Computed values

When the reaction Al(EtCp)I2* → Al(EtCp)I* + I* on Al/Co-terminated CoAl(110) is calculated with rev-vdW-DF2 (remark: the barrier may be far too high, as the path may not begin at the reactant's lowest pose), the Al-I bond length in the transition state (breaking bond) is 3.52 angstrom, the magnitude of the TS imaginary frequency with the slab atoms held fixed is 27 1/cm, the net QTAIM charge on the adsorbate in the transition state is -0.70 e and the zero-point energy correction to the forward activation energy is -0.01 eV.
When the isolated neutral B–Fe diatomic system (lowest-energy state found, μ > 0 for Fe(δ+) polarity) is calculated with scalar-relativistic r2SCAN, the μ at 1.4 Å separation is 1.62 D and the μ at 1.5 Å separation is 1.93 D.
When an In atom (neighbours O at 2.14, 2.16, 2.19, 2.20 and 2.20 Å; H at 1.92 Å; nearest metal In at 3.12 Å; 1.92 Å from the defect) at an O vacancy holding one H (charge -1; as H on metal; the missing O was bonded to 3 In and 1 Ga; nearest metals In at 2.1 Å, In at 2.3 Å, Ga at 2.4 Å, In at 2.6 Å and Ga at 3.7 Å) in InGaZnO$_{4}$ (amorphous) is calculated with HSE06 on r2SCAN geometries (remark: such values missed their lab check, which had only other elements; a learned potential made the glass; metals trap two of the electrons, and in HSE06 such forms are almost never as stable as charge +1), the indium-115 quadrupolar coupling C_Q is 97 MHz and the quadrupole asymmetry parameter η is 0.64.
When orthorhombic TNSe [No. 63] (relaxed using the r2SCAN functional, a the shortest axis and c the longest) is calculated with LAK (remark: without dispersion, so weakly bound layers or chains may lie too far apart), the Fermi velocity averaged over the Fermi surface is 2.83 ×10⁵ m/s.
We ran PBE0-D3(BJ) on the gas-phase reaction Pt(CH3)2(CO)2 → Pt(CO)2 + C2H6 (remark: the same calculation in ωB97M-V missed its lab check on main-group barriers) and found that its ΔH‡ at 298 K for one step is 186.5 kJ/mol and its Eyring activation entropy at 298 K and 1 bar (single step) is -11 J/(mol K).
When the aqueous conversion of [Mn(H3SiO4)(H2O)5]⁺ (octahedral, sextet, ligand bound by 1 O, protonated at O ×3) to [Mn(H3SiO4)(H2O)4]⁺ (trigonal bipyramidal, sextet, ligand bound by 1 O, protonated at O ×3) (balanced by liquid water; ligand, in any protonation state: silicate) is calculated with LC-ωPBE-D3(BJ)/SMD//B3LYP-D4 with no outer waters (remark: not checked against measurements), the standard-state Gibbs free energy change (25 °C) is -0.1 kJ/mol.
We ran HISS on vacant O site in amorphous Ga–Zn oxide (Ga:Zn = 1:1) (162-atom cell, configuration 8, Fermi energy at the conduction band edge, ½O$_{2}$ reference) (remark: a learned potential made the glass; not checked against measurements) and found that its formation energy of the most favorable site in the +2 charge state is 3.57 eV and its formation energy of the most favorable site in the 0 charge state is 3.34 eV.
We ran rev-vdW-DF2 on the reaction RuO(Cp)* → Ru(Cp)* + O* on Ru(10-15) (remark: this method puts whole depositions too far uphill) and found that its energy change of the surface reaction, each species adsorbed on its own is -0.75 eV.
When the gas-phase dissociation GaCl2(NMe2) → GaCl(NMe2) + Cl is calculated with B2GP-PLYP-D3(BJ)//ωB97X-D3(BJ) (remark: not checked against measurements), the bond dissociation energy at 0 K is 4.33 eV.
When a substitutional O impurity at the Se site ($\mathrm{O_{Se}}$) in monoclinic diarsenic triselenide [No. 12] (at the 4i position with 3 As nearest neighbours at 2.64 Å on average) is calculated with r2SCAN+rVV10 with HSE06 band edges (remark: a lower state may be missing; this method missed its lab check), the max. stable charge state q is 0.00 e and the lowest stable charge state q is -2 e.
We ran LAK on r2SCAN geometries on an O atom (bonded to 3 Ga; 2.66 Å from the defect) at an O vacancy (charge 0; the missing O was bonded to 3 Ga; nearest metals Ga at 1.3 Å, Ga at 1.7 Å, Ga at 2.4 Å, Ga at 3.3 Å and Ga at 3.7 Å) in Ga$_{2}$O$_{3}$ (amorphous) (remark: such values missed their lab check; a learned potential made the glass) and found that its ¹⁷O NMR quadrupolar coupling parameter C_Q is 4.88 MHz.
We ran r2SCAN+rVV10 on initially clean Al(111) after adsorption of 3.6 O atoms per nm² (A = 0.83 nm² per surface cell) (remark: this method missed its lab check on level shifts) and found that its electron work function is 4.12 eV and its work function shift with respect to the unmodified surface is -0.07 eV.
When CH$_{3}$CHCH* → CH$_{2}$CHCH* + H* on Ni/Si-terminated NiSi(111) is calculated with rev-vdW-DF2 (remark: this method missed its lab check), the activation energy from the adsorbed reactant is 1.48 eV.
We ran r2SCAN+rVV10//rev-vdW-DF2 on the surface reaction SiIN(CH$_{3}$)$_{2}$* → N(CH$_{3}$)$_{2}$* + SiI* on the Si termination of TiSi(210) indexed with b < c < a (remark: not checked against measurements) and found that its energy change of the surface reaction, each species adsorbed on its own is 0.63 eV.
When Zr on Hf's site in monoclinic HfO2 [P21/c] (charge -1, spin 1/2, about C1 symmetry, nucleus: Hf with 7 O at 2.04 to 2.26 Å, 3.41 Å from the atom with the most spin) is calculated with HSE, the net spin within the atom's Voronoi cell is 0.005 electrons and the d contribution to the site's PAW-sphere spin magnetisation is 0.004 electrons.
We ran HSE on a Mg–vacancy defect pair ($\mathrm{Mg_{Al}}$–$\mathrm{V_{N}}$) in aluminium nitride (charge-state-specific ground-state geometry) (remark: not checked against measurements) and found that its change in defect formation energy at -1.5% volumetric strain under hydrostatic deformation, charge state +1, Fermi level at the VBM is 130 meV, its change in defect formation energy at +1.5% volumetric strain under hydrostatic deformation, charge state +1, Fermi level at the VBM is -138 meV, its ΔE$_{form}$ (-2% biaxial strain, (001) plane, q = +1, E$_{F}$ at VBM) is 93 meV, its ΔE$_{form}$ (+2% biaxial strain, (001) plane, q = +1, E$_{F}$ at VBM) is -189 meV, its formation enthalpy change of the defect in charge state +1 with uniaxial loading along [100] to -1% strain, preferred orientation, Fermi energy at the valence-band edge is 13 meV and its formation enthalpy change of the defect in charge state +1 with uniaxial loading along [100] to +1% strain, preferred orientation, Fermi energy at the valence-band edge is -34 meV.